Simulation summary

vacuum-separated Hf₀.₅Zr₀.₅O₂ (001) slab containing 6 cation planes and constructed from the non-centrosymmetric orthorhombic structure (space group Pca2_1), polar axis c, Hf and Zr in alternate planes, in-plane lattice relaxed, with areas as cut, with 1 × (OH⁻ added on the positive face and H⁺ added on the negative face) per 26 Å² cell by PBEsol on r2SCAN+rVV10 geometries (remark: not checked against measurements; sensitive to the arrangement of H) -> vacuum level at the polarization's positive face minus that at its negative face 0.20 eV
a free-standing (111) film of 5 cation layers cut from polar orthorhombic (Pca21) ZrO2, polar axis c, 1×2 cell, with 1 × (OH⁻ added on the positive face and H⁺ added on the negative face) per 92 Å² cell by r2SCAN on r2SCAN+rVV10 geometries (remark: not checked against measurements; sensitive to the arrangement of H) -> vacuum level at the polarization's positive face minus that at its negative face -0.74 eV
vacuum-separated HfO₂ (001) slab containing 2 cation planes and constructed from the non-centrosymmetric orthorhombic structure (space group Pca2_1), bulk P ∥ c, 2 H₂O/face taken up in a 26 Å² cell, P+ and P− faces as cut by LDA on r2SCAN+rVV10 geometries (remark: not checked against measurements; the film left that phase as it relaxed, and what it became depends on the search; sensitive to the arrangement of H) -> vacuum level at the polarization's positive face minus that at its negative face 0.00 eV